First-principles data

PbSnMgTe3 [C2] was studied in AK13, where its onset of strong absorption (10 per μm) equals 1.466 eV, its reflectance at 589 nm equals 48.81 %, its refractive index at 589 nm equals 4.978, its extinction coefficient at 589 nm equals 1.779, its refractive index at 193 nm equals 1.576 and its extinction coefficient at 193 nm equals 1.432. TiVSn2S8 [P-3m1] was studied in DFT (r2SCAN), where its density of states within about 0.4 eV of the Fermi level equals 0.244 states/eV per atom, its spin polarisation near the Fermi level equals 71.53 % and its largest spin moment on one atom equals 1.266 μB. Ag2LiSbS4 [I-42m] was studied in WC (remark: without LO-TO splitting), where its highest zone-center phonon equals 362 cm-1. Within HSE06+D3, HfSn2SSe5 [P3m1] (+0.75% uniaxial strain along [1-100]) is found to have a calculated smallest direct gap of 1.735 eV, a hole mass (harmonic mean over directions) of 0.501 m_e, an energy relative to the unstrained cell of 0.476 meV/atom and a uniaxial stress, positive in tension of 0.815 GPa. Within MACE-MPA-0 (machine-learned potential), SrCuMnGe2 [I-4m2] is found to have a lowest optical phonon at the zone centre (negative if imaginary) of 79.56 cm⁻¹. PuSi2 [Cmmm] was studied in hybrid DFT (HSE06) (remark: doubtful: the cell isn't fully relaxed), where its magnetic moment equals 0.00 μB/atom. Within DFT (r2SCAN), dhcp Al [P63/mmc] (+1.5% biaxial strain in the (0001) plane) (remark: without LO-TO splitting) is found to have a highest zone-center phonon of 346 cm-1. Within DFT (r2SCAN), Na3CrH6 [C2/m] (-1.5% biaxial strain in the (001) plane) is found to have an onset of strong absorption (10 per μm) of 4.268 eV, a reflectance at 589 nm of 9.803 %, a refractive index at 589 nm of 1.912, an extinction coefficient at 589 nm of 0.000, a refractive index at 193 nm of 1.654 and an extinction coefficient at 193 nm of 0.971. Within DFT (PBEsol), SrCu2O3 [Cmmm] (-3% uniaxial strain along [001]) is found to have a calculated band gap of 0.00 eV. ZrPtS4 [P2/m] (+1% uniaxial strain along [001]) was studied in rSCAN (remark: doubtful), where its hole mass (harmonic mean over directions) equals 0.668 m_e. Zr2AuIn3 [R-3m] was studied in SOGGA11, where its density of states within about 0.2 eV of the Fermi level equals 0.700 states/eV per atom. zinc diphosphide (ZnP2) [R3m] (+1% biaxial strain in the (11-20) plane) was studied in WC, where its density of states within about 0.2 eV of the Fermi level equals 0.327 states/eV per atom and its mean Fermi velocity equals 9.408 10⁵ m/s. C18H12N4 [P-1] was studied in PBEsol+D3(BJ), where its electron effective mass equals 1.64 m_e. C5FeS5 [C2/c] was studied in TPSSh, where its calculated smallest direct gap equals 2.808 eV. NaMoIn2F6 [Fm-3m] was studied in mBJ, where its calculated band gap equals 2.90 eV. Cd2Au2AsSb [P3m1] was studied in DFT (r2SCAN), where its density of states within about 0.2 eV of the Fermi level equals 0.286 states/eV per atom. Within r2SCAN+D3(BJ), SnPt2Se6 [C2/m] is found to have an electron effective mass of 0.42 m_e. Within DFT (PBEsol), Ni2GeO4 [Fd-3m] (-3% uniaxial strain along [110]) is found to have a volume of 9.7 Å³/atom. SiGe8C [R3m] was studied in DFT (r2SCAN) (remark: doubtful: the k-mesh, or the interpolation on it, may be too coarse), where its density of states within about 0.2 eV of the Fermi level equals 0.060 states/eV per atom. Within DD-RSH-CAM, BaNbSbO6 [P312] is found to have a calculated band gap of 5.58 eV. Within vdW-DF-cx, La2CdSi2 [C2/m] (remark: doubtful: it includes the strain energy of another functional's geometry) is found to have a formation energy of -0.58 eV/atom. LiCu3 [Pm-3m] was studied in SevenNet-l3i5 (machine-learned potential), where its bulk modulus equals 104 GPa. Y4InS3 [I4/mmm] was studied in HSEsol, where its calculated band gap equals 0.00 eV. Cd2SnSe3 [P-3m1] was studied in DFT (PBEsol), where its calculated band gap equals 0.00 eV.